First-principles data

According to PBEsol + SOC + Boltzmann transport, bcc W(100) roughened by 0.5 monolayer of its own atoms on random lattice sites (mean value from 2 model surfaces, 161 Å² per periodic surface cell) (remark: the same calculation in r2SCAN missed its lab check; the bare face reconstructs in this cell) has a diffuseness 1 - p of electron scattering (share of drift momentum lost, 0 if specular) of 0.762 and an added resistivity times thickness per surface of a thick film of 15.41 μΩ cm nm. According to PBEsol + SOC + Boltzmann transport, Cl/Ir(110) (fcc) with one Cl adatom per cell (simulation cell covering 125 Å² of surface) (remark: the same calculation in r2SCAN missed its lab check) has a diffuseness 1 - p of electron scattering (share of drift momentum lost, 0 if specular) of 0.531, an added resistivity times thickness per surface of a thick film (averaged over current directions) of 3.90 μΩ cm nm, an added resistivity times thickness per surface of a thick film (current along [1-10]) of 3.02 μΩ cm nm, an added resistivity times thickness per surface of a thick film (current along [001]) of 4.78 μΩ cm nm, a diffuse-scattering cross-section per defect of 11.9 Å² and a rise in resistivity times thickness over the clean surface's, scaled to one defect per nm² of 0.87 μΩ cm nm. At the r²SCAN + Boltzmann transport level, Si-terminated fluorite CoSi2(100) under a thin melt-quenched Al2O3 layer (film areal density 49×10¹⁴ cm⁻², averaged over 2 structural models, A = 113 Å²) (remark: this method missed its lab check on pure metals; a learned potential made the layer; the bare face reconstructs in this cell) shows a diffuseness 1 - p of electron scattering (share of drift momentum lost, 0 if specular) of 0.675 and an added resistivity times thickness per surface of a thick film of 11.06 μΩ cm nm. According to PBEsol + Boltzmann transport, single N atom adsorbed on the bcc Mo(110) surface in each periodic cell (simulation cell covering 112 Å² of surface) (remark: the same calculation in r2SCAN missed its lab check) has a diffuseness 1 - p of electron scattering (share of drift momentum lost, 0 if specular) of 0.404, an added resistivity times thickness per surface of a thick film (averaged over current directions) of 4.15 μΩ cm nm, an added resistivity times thickness per surface of a thick film (current along [001]) of 4.68 μΩ cm nm, an added resistivity times thickness per surface of a thick film (current along [1-10]) of 3.61 μΩ cm nm, a diffuse-scattering cross-section per defect of 33.3 Å² and a rise in resistivity times thickness over the clean surface's, scaled to one defect per nm² of 3.41 μΩ cm nm. At the LAK + Boltzmann transport level, C54 TiSi2(001) with one adsorbed O atom per cell (157 Å² surface cell, with a the shortest axis and c the longest) (remark: the same calculation in r2SCAN missed its lab check on pure metals; the bare face reconstructs in this cell) shows a diffuseness 1 - p of electron scattering (share of drift momentum lost, 0 if specular) of 0.573, an added resistivity times thickness per surface of a thick film (averaged over current directions) of 9.37 μΩ cm nm, an added resistivity times thickness per surface of a thick film (current along [100]) of 9.25 μΩ cm nm, an added resistivity times thickness per surface of a thick film (current along [010]) of 9.51 μΩ cm nm, a diffuse-scattering cross-section per defect of 48.0 Å² and a rise in resistivity times thickness over the clean surface's, scaled to one defect per nm² of 7.85 μΩ cm nm. At the LAK + Boltzmann transport level, hcp Ru(10-11) with a flat, clean surface (cut with its top layer 1.71 Å above the next, primitive surface cell) (remark: the same calculation in r2SCAN missed its lab check) shows a diffuseness 1 - p of electron scattering (share of drift momentum lost, 0 if specular) of 0.433, an added resistivity times thickness per surface of a thick film (averaged over current directions) of 3.89 μΩ cm nm, an added resistivity times thickness per surface of a thick film (current along [1-210]) of 3.66 μΩ cm nm, an added resistivity times thickness per surface of a thick film (current along [10-1-2]) of 4.12 μΩ cm nm, a diffuseness 1 - p of electron scattering (share of drift momentum lost, 0 if specular) (before relaxation) of 0.471 and an added resistivity times thickness per surface of a thick film (if it were fully diffuse) of 8.99 μΩ cm nm. According to PBEsol + Boltzmann transport, O-covered IrAl(110) (CsCl structure type), 7.9 O atoms nm⁻², random deposition followed by annealing (mean value from 2 model surfaces, 101 Å² per periodic surface cell) (remark: the same calculation in r2SCAN missed its lab check on pure metals; a wider cell would probably scatter more) has a diffuseness 1 - p of electron scattering (share of drift momentum lost, 0 if specular) of 0.442, an added resistivity times thickness per surface of a thick film (averaged over current directions) of 18.06 μΩ cm nm, an added resistivity times thickness per surface of a thick film (current along [001]) of 12.54 μΩ cm nm and an added resistivity times thickness per surface of a thick film (current along [1-10]) of 23.40 μΩ cm nm. At the r²SCAN + Boltzmann transport level, Si-terminated fluorite CoSi2(111) roughened by 0.25 monolayer of its own atoms on random lattice sites (sample mean, N = 2, first interlayer spacing as cut 0.77 Å to the next (Co) layer, 147 Å² per surface cell) (remark: this method missed its lab check on pure metals) shows a diffuseness 1 - p of electron scattering (share of drift momentum lost, 0 if specular) of 0.815 and an added resistivity times thickness per surface of a thick film of 15.39 μΩ cm nm. At the PBEsol + Boltzmann transport level, Cl/Cu(110) (fcc) with one Cl adatom per cell (simulation cell covering 108 Å² of surface) (remark: the same calculation in r2SCAN missed its lab check) shows a diffuseness 1 - p of electron scattering (share of drift momentum lost, 0 if specular) of 0.192, an added resistivity times thickness per surface of a thick film (averaged over current directions) of 2.52 μΩ cm nm, an added resistivity times thickness per surface of a thick film (current along [1-10]) of 1.72 μΩ cm nm, an added resistivity times thickness per surface of a thick film (current along [001]) of 3.32 μΩ cm nm, a diffuse-scattering cross-section per defect of 8.7 Å² and a rise in resistivity times thickness over the clean surface's, scaled to one defect per nm² of 1.14 μΩ cm nm. According to LAK + Boltzmann transport, hcp Ru(0001) under a thin melt-quenched Ta layer (film areal density 26×10¹⁴ cm⁻², averaged over 2 structural models, A = 101 Å²) (remark: the same calculation in r2SCAN missed its lab check; a learned potential made the layer; so thin a layer can crystallize, which makes the result depend on the cell) has a diffuseness 1 - p of electron scattering (share of drift momentum lost, 0 if specular) of 0.635 and an added resistivity times thickness per surface of a thick film of 4.55 μΩ cm nm. According to LAK + Boltzmann transport, one silicon atom per cell adsorbed on CsCl-type RuAl(110) (simulation cell covering 101 Å² of surface) (remark: the same calculation in r2SCAN missed its lab check on pure metals) has a diffuseness 1 - p of electron scattering (share of drift momentum lost, 0 if specular) of 0.547, an added resistivity times thickness per surface of a thick film (averaged over current directions) of 5.98 μΩ cm nm, an added resistivity times thickness per surface of a thick film (current along [001]) of 1.84 μΩ cm nm, an added resistivity times thickness per surface of a thick film (current along [1-10]) of 10.14 μΩ cm nm, a diffuse-scattering cross-section per defect of 13.9 Å² and a rise in resistivity times thickness over the clean surface's, scaled to one defect per nm² of 1.53 μΩ cm nm. At the PBEsol + SOC + Boltzmann transport level, CsCl-type OsAl(110) with a flat, clean surface (102 Å² surface cell) (remark: the same calculation in r2SCAN missed its lab check on pure metals; the bare face reconstructs in this cell) shows a diffuseness 1 - p of electron scattering (share of drift momentum lost, 0 if specular) of 0.474, an added resistivity times thickness per surface of a thick film (averaged over current directions) of 5.51 μΩ cm nm, an added resistivity times thickness per surface of a thick film (current along [001]) of 2.56 μΩ cm nm, an added resistivity times thickness per surface of a thick film (current along [1-10]) of 8.44 μΩ cm nm, a diffuseness 1 - p of electron scattering (share of drift momentum lost, 0 if specular) (before relaxation) of 0.408 and an added resistivity times thickness per surface of a thick film (if it were fully diffuse) of 11.63 μΩ cm nm. At the LAK + Boltzmann transport level, Al-terminated R-3c Al5Mo(0001) with a flat, clean surface (primitive surface cell) (remark: the same calculation in r2SCAN missed its lab check on pure metals) shows a diffuseness 1 - p of electron scattering (share of drift momentum lost, 0 if specular) of 0.432, an added resistivity times thickness per surface of a thick film of 20.44 μΩ cm nm, a diffuseness 1 - p of electron scattering (share of drift momentum lost, 0 if specular) (before relaxation) of 0.447 and an added resistivity times thickness per surface of a thick film (if it were fully diffuse) of 47.32 μΩ cm nm. According to PBEsol + Boltzmann transport, I4/mmm Pt2Si(112) with 14.6 O atoms per nm², deposited at random and annealed (mean value from 2 model surfaces, 137 Å² per periodic surface cell) (remark: the same calculation in r2SCAN missed its lab check on pure metals) has a diffuseness 1 - p of electron scattering (share of drift momentum lost, 0 if specular) of 0.869, an added resistivity times thickness per surface of a thick film (averaged over current directions) of 26.24 μΩ cm nm, an added resistivity times thickness per surface of a thick film (current along [11-1]) of 24.01 μΩ cm nm and an added resistivity times thickness per surface of a thick film (current along [1-10]) of 28.39 μΩ cm nm. At the LAK + Boltzmann transport level, Al-terminated θ-CuAl2(110) roughened by 0.75 monolayer of its own atoms on random lattice sites (mean of 2 samples, cut with its top layer 1.35 Å above the next (Al) layer, termination variant 1, 163 Å² surface cell) (remark: the same calculation in r2SCAN missed its lab check on pure metals) shows a diffuseness 1 - p of electron scattering (share of drift momentum lost, 0 if specular) of 0.872, an added resistivity times thickness per surface of a thick film (averaged over current directions) of 11.72 μΩ cm nm, an added resistivity times thickness per surface of a thick film (current along [001]) of 10.95 μΩ cm nm and an added resistivity times thickness per surface of a thick film (current along [1-10]) of 12.49 μΩ cm nm. According to LAK + Boltzmann transport, fcc Al(100) roughened by a half-monolayer strip of its own atoms between two straight steps (distance between step edges ≈ 14.1 Å, surface repeat unit of 80 Å²) (remark: the same calculation in r2SCAN missed its lab check) has a diffuseness 1 - p of electron scattering (share of drift momentum lost, 0 if specular) of 0.357, an added resistivity times thickness per surface of a thick film (averaged over current directions) of 4.14 μΩ cm nm, an added resistivity times thickness per surface of a thick film (current along [011], parallel to the steps) of 3.11 μΩ cm nm and an added resistivity times thickness per surface of a thick film (current along [01-1], across the steps) of 5.18 μΩ cm nm. According to LAK + Boltzmann transport, Ni-terminated δ-Ni2Si(100) with a flat, clean surface (surface termination: first layer 0.19 Å above second layer ((Si)), primitive in-plane cell) (remark: the same calculation in r2SCAN missed its lab check on pure metals) has a diffuseness 1 - p of electron scattering (share of drift momentum lost, 0 if specular) of 0.531, an added resistivity times thickness per surface of a thick film (averaged over current directions) of 11.71 μΩ cm nm, an added resistivity times thickness per surface of a thick film (current along [010]) of 10.66 μΩ cm nm, an added resistivity times thickness per surface of a thick film (current along [001]) of 12.76 μΩ cm nm, a diffuseness 1 - p of electron scattering (share of drift momentum lost, 0 if specular) (before relaxation) of 0.501 and an added resistivity times thickness per surface of a thick film (if it were fully diffuse) of 22.04 μΩ cm nm. At the PBEsol + Boltzmann transport level, D513 Ni2Al3(11-20) under a thin melt-quenched Al2O3 layer (film areal density 52×10¹⁴ cm⁻², averaged over 2 structural models, A = 135 Å²) (remark: the same calculation in r2SCAN missed its lab check on pure metals; a learned potential made the layer) shows a diffuseness 1 - p of electron scattering (share of drift momentum lost, 0 if specular) of 0.749, an added resistivity times thickness per surface of a thick film (averaged over current directions) of 20.81 μΩ cm nm, an added resistivity times thickness per surface of a thick film (current along [0001]) of 23.28 μΩ cm nm and an added resistivity times thickness per surface of a thick film (current along [1-100]) of 18.34 μΩ cm nm. At the PBEsol + Boltzmann transport level, L10 TiAl(111) roughened by a half-monolayer strip of its own atoms between two straight steps (distance between step edges ≈ 14.8 Å, surface repeat unit of 83 Å²) (remark: the same calculation in r2SCAN missed its lab check on pure metals; a lower electronic state was found but not used) shows a diffuseness 1 - p of electron scattering (share of drift momentum lost, 0 if specular) of 0.869, an added resistivity times thickness per surface of a thick film (averaged over current directions) of 15.43 μΩ cm nm, an added resistivity times thickness per surface of a thick film (current along [1-10], parallel to the steps) of 10.52 μΩ cm nm and an added resistivity times thickness per surface of a thick film (current along [11-2], across the steps) of 20.28 μΩ cm nm. At the PBEsol + Boltzmann transport level, body-centered cubic W(110) covered by a thin melt-quenched WO3 overlayer (film areal density 42×10¹⁴ cm⁻², averaged over 2 structural models, A = 114 Å²) (remark: the same calculation in r2SCAN missed its lab check; a learned potential made the layer) shows a diffuseness 1 - p of electron scattering (share of drift momentum lost, 0 if specular) of 0.676, an added resistivity times thickness per surface of a thick film (averaged over current directions) of 9.07 μΩ cm nm, an added resistivity times thickness per surface of a thick film (current along [001]) of 11.47 μΩ cm nm and an added resistivity times thickness per surface of a thick film (current along [1-10]) of 6.67 μΩ cm nm. According to r²SCAN + Boltzmann transport, one ruthenium atom per cell adsorbed on Si-terminated fluorite NiSi2(111) (cleavage plane chosen to leave the surface layer 0.78 Å above the adjacent (Ni) layer, 151 Å² in-plane cell) (remark: this method missed its lab check on pure metals) has a diffuseness 1 - p of electron scattering (share of drift momentum lost, 0 if specular) of 0.569, an added resistivity times thickness per surface of a thick film of 17.25 μΩ cm nm, a diffuse-scattering cross-section per defect of 11.1 Å² and a rise in resistivity times thickness over the clean surface's, scaled to one defect per nm² of 3.37 μΩ cm nm. According to r²SCAN + Boltzmann transport, CsCl-type RhAl(110) with random on-lattice roughness from 0.25 ML of self-adatoms (mean value from 2 model surfaces, 100 Å² per periodic surface cell) (remark: this method missed its lab check on pure metals; a wider cell would probably scatter more) has a diffuseness 1 - p of electron scattering (share of drift momentum lost, 0 if specular) of 0.442, an added resistivity times thickness per surface of a thick film (averaged over current directions) of 12.50 μΩ cm nm, an added resistivity times thickness per surface of a thick film (current along [001]) of 15.72 μΩ cm nm and an added resistivity times thickness per surface of a thick film (current along [1-10]) of 9.29 μΩ cm nm. According to PBEsol + Boltzmann transport, Al-terminated θ-CuAl2(100) under a thin melt-quenched Al2O3 layer (52 atoms/nm² layer, mean of 2 samples, as-cut d_12 = 1.09 Å from top layer to next (Al) layer, surface cell 115 Å²) (remark: the same calculation in r2SCAN missed its lab check on pure metals; a learned potential made the layer; the bare face reconstructs in this cell) has a diffuseness 1 - p of electron scattering (share of drift momentum lost, 0 if specular) of 0.730, an added resistivity times thickness per surface of a thick film (averaged over current directions) of 10.32 μΩ cm nm, an added resistivity times thickness per surface of a thick film (current along [001]) of 8.90 μΩ cm nm and an added resistivity times thickness per surface of a thick film (current along [010]) of 11.74 μΩ cm nm. According to PBEsol + Boltzmann transport, one oxygen atom per cell adsorbed on MnP-type RhSi(010) (simulation cell covering 142 Å² of surface) (remark: the same calculation in r2SCAN missed its lab check on pure metals) has a diffuseness 1 - p of electron scattering (share of drift momentum lost, 0 if specular) of 0.851, an added resistivity times thickness per surface of a thick film (averaged over current directions) of 163.10 μΩ cm nm, an added resistivity times thickness per surface of a thick film (current along [100]) of 280.25 μΩ cm nm, an added resistivity times thickness per surface of a thick film (current along [001]) of 46.02 μΩ cm nm, a diffuse-scattering cross-section per defect of 16.6 Å² and a rise in resistivity times thickness over the clean surface's, scaled to one defect per nm² of 31.84 μΩ cm nm.